DFT results

interstitial Nb in amorphous Si3N4, in the +3 charge state, mean over the most stable site of each cell; r²SCAN (remark: a learned potential made the glass; the guest binds to a flaw of the glass in some cells); q_Bader(Nb) 2.00 e; spin moment of the whole cell (N↑ − N↓) 1 μ_B